CuScTiS$_{4}$ [Imma], mobile holes (h⁺); r2SCAN+SOC (remark: The undoped crystal's own electrons and holes change the coefficient by 10 μV/K or more up to 10²⁰ per cm³ at 300 K, up to 10²⁰ at 600 K and up to 10²⁰ at 900 K, and the second set's often at heavier doping and lower temperature too. Those values hang on the overlap, and on giving electrons and holes the same relaxation time. r2SCAN can close a real gap. HSE06 gives these bands a gap of 0.34 eV); Seebeck coefficient at 900 K and a carrier concentration of 1e+18 cm⁻³ 39 uV/K; Seebeck coefficient at 900 K and a carrier concentration of 1e+19 cm⁻³ 43 uV/K; Seebeck coefficient at 900 K and a carrier concentration of 1e+20 cm⁻³ 82 uV/K; Seebeck coefficient at 900 K and a carrier concentration of 1e+21 cm⁻³ 110 uV/K
BaCa(BO$_{3}$)F (barium calcium fluoroborate) [Cm], conduction electrons; r2SCAN+SOC; Seebeck coefficient at 900 K and a carrier concentration of 1e+18 cm⁻³ -562 uV/K; Seebeck coefficient at 900 K and a carrier concentration of 1e+19 cm⁻³ -365 uV/K; Seebeck coefficient at 900 K and a carrier concentration of 1e+20 cm⁻³ -178 uV/K; Seebeck coefficient at 900 K and a carrier concentration of 1e+21 cm⁻³ -36 uV/K
La$_{3}$Ni$_{4}$Ge$_{4}$ [Immm]; DFT-r2SCAN; % change in a per 1% change in cell volume 0.42; percent change in lattice parameter b per 1% change in volume 0.29; percentage change in lattice constant c for a volume change of 1% 0.28
EuB4O7 [Pmn21], at 600 K; DFT-r2SCAN; ω at 50% κ$_{ph}$ accumulation (100 nm grains) 225 cm^-1; ω at 90% κ$_{ph}$ accumulation (100 nm grains) 657 cm^-1
BiTa$_{3}$(PO$_{4}$)$_{6}$ [R3]; DFT-r2SCAN; max. longitudinal piezo coefficient e 0.19 C/m2; longitudinal piezoelectric d constant maximised over direction 1.8 pC/N; maximum piezoelectric strain constant in shear 3.7 pC/N; hydrostatic d coefficient magnitude 2.3 pC/N; effective g$_{33}$ along the optimum direction 19.5 mV m/N; largest squared electromechanical coupling coefficient for thickness vibration 0.3 %
Ti$_{2}$In$_{2}$N [R$\bar{3}$m]; DFT-r2SCAN; Drude plasma frequency 3.8 eV; root-mean-square Fermi velocity 0.40 ×10⁶ m/s; N(E$_{F}$) for both spins 0.56 per eV per atom; electron-phonon coupling strength 0.59; transport EPC parameter 0.48; λ$_{tr}$-weighted median phonon energy 26 meV
TlBSe$_{3}$ [Cc]; DFT-r2SCAN; upper limit of the phonon spectrum 660 cm^-1; centroid of the phonon DOS 209 cm^-1; θ$_{D}$ (from mean phonon frequency) 401 K; largest gap in the phonon spectrum 267 cm^-1; ZPE 38.9 meV per atom; constant-volume specific heat capacity at 298 K 0.242 J/g·K
CsTbSiS$_{4}$ [P2$_{1}$2$_{1}$2$_{1}$]; DFT-r2SCAN (remark: signs depend on the cell's orientation); second-harmonic generation coefficient d14 -0.72 pm/V
AlPSe$_{4}$ [P$\bar{4}$2c]; r2SCAN+rVV10 and r2SCAN; Fröhlich polaron constant α of conduction electrons 0.757; polaron binding energy for electrons 27 meV; electron-polaron mass m$_{pol}$ 0.94 m0; dimensionless Fröhlich hole–phonon coupling constant 0.782; binding energy E$_{pol}$ of a hole polaron 28 meV; polaron mass for holes 1.0 m0
HgAl2Te4 [I-4]; r2SCAN+rVV10; vibrational free energy F$_{vib}$ at T = 50 K 26 meV per atom; vibrational free energy F$_{vib}$ at T = 100 K 19 meV per atom; vibrational free energy F$_{vib}$ at T = 200 K -8 meV per atom; vibrational free energy F$_{vib}$ at T = 298 K -46 meV per atom; vibrational free energy F$_{vib}$ at T = 600 K -204 meV per atom; vibrational free energy F$_{vib}$ at T = 1000 K -473 meV per atom
Ca2Ga2O2Se3 [P-3m1], at 600 K; r2SCAN+rVV10; phonon frequency below which 50% of the heat is carried 54 cm^-1; phonon frequency below which 90% of the heat is carried 123 cm^-1
K2ZrSi3O9 [P63/m], holes; r2SCAN+SOC (remark: The holes are so heavy that they may hop rather than move in bands, which the calculation assumes); Seebeck coefficient at 300 K and a carrier concentration of 1e+18 cm⁻³ 768 uV/K; Seebeck coefficient at 300 K and a carrier concentration of 1e+19 cm⁻³ 570 uV/K; Seebeck coefficient at 300 K and a carrier concentration of 1e+20 cm⁻³ 372 uV/K; Seebeck coefficient at 300 K and a carrier concentration of 1e+21 cm⁻³ 180 uV/K